First-principles data

gas-phase dissociative electron attachment e⁻ + CMe → C + CH3⁻ by B2GP-PLYP-D3(BJ)//ωB97X-D3(BJ) (remark: not checked against measurements) -> thermochemical threshold at 0 K 3.65 eV
hydrogenated amorphous SiCN with 39 atomic percent hydrogen (simulated as Si$_{36}$N$_{22}$C$_{28}$H$_{54}$), one CO2 molecule, lowest-energy site in one cell, centered 1.87 Å from the nearest atom of the pristine glass, shortest contact O–H 2.57 Å by rev-vdW-DF2 on r²SCAN+rVV10 geometries (remark: not checked against measurements; the glass is a bond-switching model; for the intact gas, which may also react with the glass) -> ΔE$_{sol}$ (free gas → dissolved state, negative if exothermic) -0.30 eV
clean tungsten (110) surface, reaction [C2H3O2]* + Hf(MeCp)2Me(OMe) → Me* + [C2H3O2]Hf(MeCp)2(OMe)* (Hf(MeCp)2Me(OMe) = methoxo(methyl)bis(methylcyclopentadienyl)hafnium) at a full inhibitor layer of acetic acid (bound by AcOH → C2H3O2* + ½ H2; 7.4 per nm²), surface cell area 1.48 nm², p = 10 Pa by transition-state theory on rev-vdW-DF2//r²SCAN+rVV10 (remark: not checked against measurements; from a constrained structure, not a true saddle; its electronic state is in doubt; with estimated vibrations) -> common logarithm of the forward reaction rate coefficient (per second, from the adsorbed state) at 250 °C -58.1
elementary step SiH$_{3}$SiH$_{2}$SiH$_{2}$(ad) → SiH$_{2}$SiH$_{2}$(ad) + SiH$_{3}$(ad) on TiSi(210) terminated by Si atoms (axis order b < c < a) by r²SCAN+rVV10//rev-vdW-DF2 (remark: not checked against measurements; an adsorbate has partly split) -> ΔE$_{rxn}$ (species adsorbed separately) -0.37 eV
reaction B(OH)$_{2}$(NHBH$_{2}$) + HF → BH$_{2}$(NH$_{2}$) + BF(OH)$_{2}$ in aqueous solution, 1 M undissociated species in pure water, implicit solvent only by ωB97M-V/SMD//B3LYP-D4 (remark: ωB97M-V favors borates' fluorination far too much, to judge by measurements; the continuum hydrates HF too weakly) -> change in Gibbs energy on reaction at 25 °C -60.4 kJ/mol, reaction electronic energy -54.2 kJ/mol
non-crystalline InGaZnO$_{4}$, Zn atom (neighbours O at 1.99, 2.01, 2.08 and 2.08 Å; nearest metal Ga at 2.86 Å; 2.27 Å from the defect) at an O vacancy (charge +2; the missing O was bonded to 1 Ga and 2 Zn; nearest metals Zn at 2.3 Å, Zn at 3.0 Å, Ga at 3.4 Å, Zn at 3.5 Å and Ga at 3.6 Å) by r2SCAN (remark: not checked against measurements; a learned potential made the glass; includes a lasting rearrangement of the glass; without the cell's charged background, about 0.2 eV higher per unit of positive charge; with the core hole its sign may differ) -> initial-state Zn 1s core-level binding energy shift relative to the Zn average in the defect-free film 0.95 eV, defect-induced initial-state shift in the Zn 1s binding energy of the same atom 0.85 eV
alpha-Al$_{2}$O$_{3}$ (space group No. 167), point defect Ni$_{Al}$, net charge: -1, number of unpaired electrons: 2 by r²SCAN + T-matrix (remark: not checked against measurements; the defect's scattering is probably a little low; a weak resonance can come from the cell's size; leaves out scattering by the defect's spin or reorientation) -> phonon frequency at the scattering resonance 6.0 THz
OH-terminated α-cristobalite SiO$_{2}$(101) bearing 4.9 single Si–OH groups per square nanometer, Si atom (in C3H7Cl2Si; bonded to C and 2 Cl, and to O of the surface) of the adsorbed product of the step O-H* + Si(nPr)Cl3 → O-Si(nPr)Cl2* + HCl, adsorbate coverage of 0.61 per nm² by r²SCAN+rVV10 (remark: the product may have lower forms) -> Si-C bond distance 1.84 Å, d$_{min}$(Si–Cl) 2.05 Å, largest bond length d(Si–Cl) 2.06 Å, interatomic distance of the Si-O bond (adsorbate to substrate) 1.62 Å, vertical offset Δz from the highest non-H atom of the pre-adsorption surface 1.3 Å
gas-phase reaction CoBr2 + H2 → CoHBr + HBr by transition-state theory on r²SCAN-D4//PBE0-D3(BJ) (remark: not checked against measurements; the saddle lies below the separated products; oxidative addition wasn't searched) -> common logarithm of the pseudo-unimolecular rate constant in s⁻¹ at 200 °C with the co-reactant at 100 Pa -10.6, common logarithm of the pseudo-unimolecular rate constant in s⁻¹ at 300 °C with the co-reactant at 100 Pa -7.2, common logarithm of the pseudo-unimolecular rate constant in s⁻¹ at 400 °C with the co-reactant at 100 Pa -5.0
amorphous In-Ga-Zn-O (In:Ga:Zn = 10:1:1), 105 O atoms, pristine structure from quench run 3 by HSE06 on r²SCAN geometries (remark: such values missed their lab check; a learned potential made the glass) -> mean absolute ¹⁷O quadrupolar coupling constant C_Q over all sites 3.09 MHz, magnitude of the ¹⁷O quadrupole coupling constant C_Q averaged over the 29 atoms with 3 metal nearest neighbors 4.67 MHz, magnitude of the ¹⁷O quadrupole coupling constant C_Q averaged over the 76 atoms with 4 metal nearest neighbors 2.49 MHz
Si$_{2}$H$_{6}$ adsorbed on the clean Rh(111) surface, coverage 1.01 per nm², reacted: split into Si2H2 (on Rh) and 4 × H (on Rh), 4 Si-H bonds opened by r²SCAN+rVV10 -> work function shift upon adsorption -0.37 eV
amorphous In-Ga-Zn-O (In:Ga:Zn = 1:3:2), O atom (bonded to 1 In and 2 Ga; 2.87 Å from the defect) at an O vacancy holding two H (charge +2; as one H on metal and a hydroxyl; the missing O was bonded to 2 Ga and 1 Zn; nearest metals Ga at 1.7 Å, Zn at 1.9 Å, Ga at 2.5 Å, Ga at 3.1 Å and In at 3.5 Å) by LAK on r²SCAN geometries (remark: such values missed their lab check; a learned potential made the glass) -> electric quadrupole coupling constant C_Q of the O-17 nucleus 5.50 MHz
the reaction Co(CH3C(O)CHC(CH2)O)(acac)2* → Co(acac)2* + CH3C(O)CHC(CH2)O* on Co/Si-terminated CoSi(100), acac: acetylacetonate by RPBE//rev-vdW-DF2 (remark: the barrier may be too low, as DFT didn't follow the whole path; the barrier may be far too high, as the path may not begin at the reactant's lowest pose) -> activation barrier relative to the adsorbed reactant 0.32 eV
4H-SiC (space group P63mc), B on C's site next to interstitial F, 4H polytype, charge +1, spin 1/2, on the quasi-cubic site of C, about Cs symmetry, nucleus: Si with 1 F at 1.68 Å and 3 C at 1.82 to 1.84 Å, 2.96 Å from the atom with the most spin by DD-PBE0 on HSE06 geometries -> site spin magnetisation (Voronoi-cell integration) 0.004 electrons
Ti segregated at the Σ5 (310)[001] symmetric tilt grain boundary in fcc Al, Γ = 1/1.01 atoms/nm² by PBEsol (remark: only its sign in r2SCAN was checked against measurements; may depend on the cell's size) -> free-surface minus interface segregation energy per solute atom (Rice-Wang, negative = embrittling), with the most stable site on either fracture surface -0.04 eV
F segregated to the coincidence interface between Mo(110) and Ti(0001), Γ = 1/1.05 atoms/nm², 15:14 interface supercell, twisted by 0.4°, Ti lattice strained 1.4% and -0.6% by RPBE (remark: the same calculation in r2SCAN missed its lab check; an idealized interface, with no sites tried inside the Ti; the partner has distorted; a lower, rearranged form isn't counted; the host has moments that may be an artifact) -> Rice-Wang embrittlement energy per solute atom, signed negative for embrittlers and positive for cohesion enhancers, solute ending up on the Mo fracture surface -0.63 eV
isolated neutral Cl–Se atom pair, most stable electronic state found within the spin-unrestricted approach by scalar-relativistic MP2 (remark: unlike r2SCAN's) -> N$_{α}$ − N$_{β}$ at R = 0.8 Å 1
bare wurtzite ZnO(10-10), reaction Zn* + 2 HCl(g) + 2 PEt3(g) → Zn vacancy holding 2 H + ZnCl2(PEt3)2(g) at a top Zn atom (originally bonded to 3 O), 1.34 nm² cell by HSE06-D3(BJ)//r²SCAN+rVV10 (remark: not checked against measurements) -> energy of the overall reaction per atom removed -3.61 eV
HI* + Cl* → HCl* + I* on Cu(111) by optB88-vdW//rev-vdW-DF2 (remark: the same calculation in rev-vdW-DF2 missed its lab check; no saddle, as the path falls straight to the products; the top lies below the separated reactants or products) -> ΔE$_{max}$ of the proposed path vs. separately adsorbed reactants -0.10 eV
the gas-phase dissociative ionization e⁻ + GaH(OtBu) → Ga(OtBu)⁺ + H + 2 e⁻ by B2GP-PLYP-D3(BJ)//ωB97X-D3(BJ) (remark: not checked against measurements) -> thermochemical threshold at 0 K 9.76 eV
reaction Al(CH3CH(CH2)CH3)3* → Al(CH3CH(CH2)CH3)2* + CH3CH(CH2)CH3* on Al-terminated θ-CuAl2(001) precovered with 1.6 acac per nm², 1.83 nm² cell, acac: acetylacetonate by r²SCAN+rVV10//rev-vdW-DF2 (remark: the same calculation in rev-vdW-DF2 missed its lab check on clean surfaces' barriers; only an estimate, as no saddle converged) -> activation barrier relative to the adsorbed reactant 0.52 eV, E$_{a}$,app (from the gas-phase reactant) -0.70 eV
dissociation of adsorbed cyclo[CCH(O)CHCHCHCH] into cyclo[CCCH(O)CHCHCH]* and H* on Ru(10$\bar{1}$1) by harmonic transition-state theory on r²SCAN+rVV10//rev-vdW-DF2 (remark: the same calculation in rev-vdW-DF2 missed its lab check on barriers) -> log10 of the forward rate constant in s⁻¹ at 200 °C 9.0, log10 of the forward rate constant in s⁻¹ at 300 °C 9.8, log10 of the forward rate constant in s⁻¹ at 400 °C 10.3, log10 k$_{b}$ (s⁻¹ per site, unit coverages) at 300 °C 8.0
SiO$_{2}$ film on the Si(001) substrate in model 2, O atom (bonded to 2 Si at 1.59 Å with an angle of 163°; 3.6 Å from the defect's centre; 3.9 Å into the amorphous SiO2 from the interface) at an O vacancy (charge 0; 2.5 Å into the amorphous SiO2 from the interface) in a stack by HSE06 ΔSCF (remark: atoms' shifts narrowly missed their lab check; one small model of the interface) -> O 1s core-level shift relative to the same atom in the defect-free structure -0.10 eV
isolated neutral Be–Pd atom pair, lowest state found, E(AB) − E(A) − E(B) by scalar-relativistic LDA (remark: not checked against measurements) -> V(r = 0.4 Å) 738.5 eV, V(r = 0.45 Å) 531.2 eV, V(r = 0.5 Å) 392.0 eV, V(r = 0.6 Å) 225.8 eV, V(r = 0.7 Å) 134.4 eV, V(r = 0.8 Å) 80.05 eV
monoclinic ZrO$_{2}$ (P21/c) alloyed with Ge at 6.25% of the metal sites, in-plane lattice fixed to the polar phase's (001) plane at +3% biaxial strain, most stable orientation of this phase, one Zr$_{30}$Ge$_{2}$O$_{64}$ special quasirandom structure by r²SCAN+rVV10 (remark: not checked against measurements) -> calculated E$_{g}$ (counting any defect levels) 4.07 eV
amorphous In-Ga oxide (In:Ga = 3:1), O atom (bonded to 3 In and 1 Ga; 2.93 Å from the defect) at an O vacancy holding one H (charge +1; as H on metal; the missing O was bonded to 2 In and 1 Ga; nearest metals Ga at 1.8 Å, In at 2.6 Å, In at 2.6 Å, Ga at 2.9 Å and In at 3.6 Å) by LAK on r²SCAN geometries (remark: such values missed their lab check; a learned potential made the glass) -> electric quadrupole coupling constant C_Q of the O-17 nucleus 4.53 MHz
gaseous NiCl2(NH3)⁺, cation of: amminedichloronickel by ωB97M-V//ωB97X-D3(BJ) (remark: a ground state's spin is unsure; spin-contaminated) -> spin degeneracy of the electronic ground state 2
gaseous SnBr2I, name: dibromoiodotin by ωB97X-D3(BJ) -> Sn Hirshfeld charge 0.37 e, Hirshfeld (stockholder) charge of each Br atom -0.15 e, I Hirshfeld charge -0.07 e, Sn Hirshfeld spin population 0.51, Hirshfeld spin density on each bromine atom 0.14, I Hirshfeld spin population 0.21
I* + H$_{2}$O* → OH* + HI* on Si-terminated CoSi$_{2}$(111) by RPBE//rev-vdW-DF2 (remark: not checked against measurements) -> ΔE$_{rxn}$ (species adsorbed separately) 0.63 eV
an isolated pair of neutral Na and La atoms, lowest electronic state found, relative to the separate atoms by scalar-relativistic LDA (remark: not checked against measurements) -> V(r = 1.1 Å) 69.27 eV, V(r = 1.2 Å) 49.14 eV, V(r = 1.3 Å) 35.37 eV, V(r = 1.4 Å) 25.50 eV, V(r = 1.5 Å) 18.37 eV, V(r = 1.6 Å) 13.00 eV
ZrOBr → ZrBr + O (gas phase) by r²SCAN-D4//ωB97X-D3(BJ) (remark: not checked against measurements; a ground state's spin is unsure) -> BDE at 0 K 7.82 eV
gaseous CrI2, name: chromium diiodide by B2GP-PLYP-D3(BJ)//ωB97X-D3(BJ) (remark: not checked against measurements) -> AIE (cation rearranges) 8.91 eV, EA_adiab 3.05 eV